DFT results

Crystal & Symmetry & System & Method & Net moment [μB per atom] \\
\hline
antiperovskite CdNi₃C & Pm3̄m & on the lattice of Ni3CdN & DFT-LDA & 0.00 \\